Calculated properties

| crystal | symmetry | system | method | remark | result |
|---|---|---|---|---|---|
| tetragonal lithium metathioborate | I-42d | - | MACE-MPA-0 (machine-learned potential) | - | E_form -0.8 eV/atom |
| tetragonal WPd₃Cu₂ | P4/mmm | - | r2SCAN meta-GGA | - | length of lattice vector a 2.765 angstrom; length of lattice vector c 10.86 angstrom |
| trigonal Zr₆RhSb₂ | P31m | lead on the antimony site, site fraction 1/6 | r2SCAN meta-GGA | - | length of lattice vector a 7.890 angstrom; length of lattice vector c 3.653 angstrom; mean distance between the dopant and its 9 nearest neighbours 3.046 angstrom; relative variation of the volume per atom 0.489 % |
| Rb5AuO2Te | P4/mmm | - | MACE-MPA-0 (machine-learned potential) | - | bulk modulus B0 21 GPa |
| tetragonal Rh₂NiAl₃ | P4/mmm | neutral nickel vacancy defect, 24-atom supercell, referenced to the pure elements | MS0 | doubtful: it includes the strain energy of another functional's geometry | E_f 1.3 eV |
| hexagonal Hf₆CoIn₂ | P-62m | - | BEEF-vdW | - | average volume per atom 21 Å3/atom |
| (11-20) hexagonal Au₃Zn surface | P-6m2 | t_film = 7.3 Å | HSE06 hybrid DFT | - | mean density of states in a window of roughly ±0.2 eV centred on EF 0.259 states/eV per atom |
| orthorhombic Ca₃In₃Sn₂ | Cmcm | - | HSE06 hybrid DFT | doubtful: it includes the strain energy of another functional's geometry | E_form -0.5 eV/atom |